SnHf2GeO8 [Pm] / MACE-MPA-0+D3(BJ) (machine-learned potential) (remark: doubtful: the cell and its end members may not have kept one structure) / ΔH_mix relative to HfSnO4 (P21/m) and HfGeO4 (P21/m): 41.20 meV atom⁻¹